First-principles data

crystal  space group  functional  remark  relative energy vs. Pmn21 ordering [meV atom⁻¹]
Sn2SSe  Cm, #8  PET-MAD-S 1.6 (machine-learned potential)  doubtful: it relaxed to a cell whose proportions differ from the given one's by over 8%  -0.629